{"compound": "IGZO", "space_group": "R3m, #160", "system": "B incorporated on the In sublattice, ordered structure, neutral defect, B relaxed off-site, resembling an interstitial–vacancy pair, directionally averaged", "method": "PBEsol (partly with r²SCAN force constants) + T-matrix and Boltzmann transport", "remark": "the same calculation in r2SCAN missed its lab check; the real, disordered material conducts heat much less well", "lattice thermal conductivity κL (300 K, 1e17 defects/cm³) [W m-1 K-1]": 23.2, "lattice thermal conductivity at 300 K for a defect concentration of 1 × 10¹⁸ cm⁻³ [W m-1 K-1]": 23.1, "κ_lat(300 K) at a defect concentration of 1×10¹⁹ cm⁻³ [W m-1 K-1]": 21.8, "lattice thermal conductivity (LTC) with 1 × 10^20 defects/cm^3 at T = 300 K [W m-1 K-1]": 16.0, "lattice thermal conductivity (LTC) with 1 × 10^21 defects/cm^3 at T = 300 K [W m-1 K-1]": 7.40}
{"compound": "zinc-blende carborundum", "system": "Ba incorporated on the Si sublattice, defect conc. 1E20/cm3, q = +2, 4 unpaired e⁻, excl. free-carrier scattering", "method": "r²SCAN + T-matrix and Boltzmann transport", "remark": "this method missed its lab check on dopants that give free carriers; leaves out scattering by the defect's spin or reorientation; may not be converged in the phonon mesh", "κL (300 K, defect mass perturbation only) [W m-1 K-1]": 198}
{"compound": "gallium mononitride", "system": "Co incorporated on the Ga sublattice, q = -1, S = 3/2, n_def = 1×10²⁰ cm⁻³, without phonon–carrier scattering, orientational average", "method": "PBEsol (partly with r²SCAN force constants) + T-matrix and Boltzmann transport", "remark": "the same calculation in r2SCAN missed its lab check on dopants that give free carriers; the defect's scattering is probably a little low; leaves out scattering by the defect's spin or reorientation", "lattice thermal conductivity (T = 300 K, boundary mean free path Λb = 20 nm) [W m-1 K-1]": 18.2, "lattice thermal conductivity (T = 300 K, boundary mean free path Λb = 100 nm) [W m-1 K-1]": 45.9, "lattice thermal conductivity (T = 300 K, boundary mean free path Λb = 1000 nm) [W m-1 K-1]": 99.4}
{"compound": "cubic diamond (carbon)", "system": "Mn interstitial, charge state +1, free-carrier scattering neglected", "method": "r²SCAN + T-matrix and Boltzmann transport", "remark": "this method missed its lab check on dopants that give free carriers; rough, as a distortion around the defect is nearly unstable", "lattice thermal conductivity κL (300 K, 1e17 defects/cm³) [W m-1 K-1]": 2300, "lattice thermal conductivity at 300 K for a defect concentration of 1 × 10¹⁸ cm⁻³ [W m-1 K-1]": 2030, "κ_lat(300 K) at a defect concentration of 1×10¹⁹ cm⁻³ [W m-1 K-1]": 1130, "lattice thermal conductivity (LTC) with 1 × 10^20 defects/cm^3 at T = 300 K [W m-1 K-1]": 333}